Within r2SCAN with hybrid band edges, amorphous Al2Mg2O5 on Si (remark: a learned potential made the glass; this method failed its lab check) is found to have an electron barrier height of 1.534 eV and a hole barrier height of 3.94 eV.

Within r²SCAN, Ti2Pd on top of ZnSe(001) is found to have a γ_int of 0.07 J m⁻².

Within r²SCAN, Si→C substitution at the NiSi2(001)/Si(001) junction interface (1.69×10¹⁴ per cm²) (remark: another sort of site lies lower; an idealized interface; this method failed its lab check) is found to have an interstitial site energy in the bulk-like region of NiSi2, referenced to the main interfacial site of 2.01 eV and an energy for Si-site substitution in the NiSi2 interior with respect to the main interfacial site of 2.41 eV.

C2/m Hf2Te(001) on P-3m1 HfS2(0001) was studied in r2SCAN+rVV10, where its minimum atom–atom distance between film and substrate equals 2.67 Å and its interface dipole (ID) equals -1.78 eV.